Q: What does r2SCAN+U+rVV10 give for GaV₂Cl₆ (space group C2/m)?
A: The magnetic moment is 0.00 μB/atom.

Q: What does r2SCAN+rVV10 give for Ba₂Au₄SnBi₃ (space group P4̄m2)?
A: The resistivity times mean free path along worst axis is 55.6 ×10⁻¹⁶ Ω m².

Q: What does r²SCAN give for the 119Sn Mössbauer parameters of Pt₉AgSn₂ (space group P4/mmm)?
A: The isomer shift against CaSnO3 or SnO2 (Sn) is 1.36 mm/s, the quadrupole splitting (Sn) is 0.07 mm/s, the field gradient Vzz (Sn) is -0.82 ×10²¹ V/m² and the field gradient's asymmetry (Sn) is 0.00.

Q: What does r2SCAN+rVV10 give for (ClF)(Cl2)2 (space group Cm)?
A: The distance to the next valence band is 0.12 eV.

Q: What does r2SCAN+U shifted to the HSE06 gap give for NaCeVF₆ (space group P3̄1c)?
A: The refractive index at long wavelengths is 1.51, the electronic permittivity is 2.27, the refractive index at 589 nm is 1.53, the birefringence at long wavelengths is 0.072, the birefringence at 589 nm is 0.086 and the Abbe number is 30.

Task: estimate the r²SCAN result for Ag₆F₅ (space group C2/m).
Answer: interband ε2 (3 eV) 1.6 and interband ε2 (5 eV) 2.3

Task: estimate the r²SCAN result for Ho₄FeGa₁₂ (space group Im3̄m) (remark: 4f levels left out).
Answer: calculated band gap 0.00 eV

Q: What does r²SCAN give for Rb₂MgCdF₆ (space group Fm3̄m)?
A: The nearest neighbours (Mg–F) is 2.00 Å, the nearest neighbours (Cd–F) is 2.23 Å and the nearest neighbours (Rb–F) is 2.99 Å.

Q: What does HSE give for Cu2FeAlO4 (space group P-3m1)?
A: The calculated least direct gap is 1.88 eV.

Task: estimate the r²SCAN result for Ce2Ni7-type Y₂Ni₇.
Answer: volume 13.8 Å³/atom

Task: estimate the r²SCAN result for Ca₅PuS₆ (space group C2/m).
Answer: resistivity times mean free path along worst axis 84.8 ×10⁻¹⁶ Ω m² and spin polarisation of current -1 %

Q: What does r²SCAN give for Ni3Cu (space group P-6m2)?
A: The reflectance (450 nm) is 65 %, the reflectance (550 nm) is 69 %, the reflectance (633 nm) is 72 % and the reflectance (650 nm) is 72 %.

Q: What does r2SCAN+rVV10 give for C7H13NO4 (space group Pc)?
A: The nearest neighbours (H–O) is 0.97 Å, the nearest neighbours (H–N) is 1.02 Å, the nearest neighbours (C–H) is 1.09 Å and the nearest neighbours (C–O) is 1.24 Å.

Q: What does r2SCAN+rVV10 give for Ba₂YS₃ (space group C2/m)?
A: The field gradient Vzz (Y) is 1.07 ×10²¹ V/m² and the field gradient's asymmetry (Y) is 0.37.

Q: What does r²SCAN give for Pd₆Ga₂P (space group P6̄2m)?
A: The absorption of a small sphere in water (400 to 700 nm) is 17 μm²/μm³ and the absorption of a small sphere in water (700 to 1350 nm) is 7.1 μm²/μm³.

Q: What does r²SCAN give for Ba3Pd4Ge2 (space group C2/m)?
A: The states at the Fermi level per eV per atom of its element (Ba 5d) is 0.51, the states at the Fermi level per eV per atom of its element (Pd 4d) is 0.34, the states at the Fermi level per eV per atom of its element (Ge 4s) is 0.042 and the states at the Fermi level per eV per atom of its element (Ge 4p) is 0.93.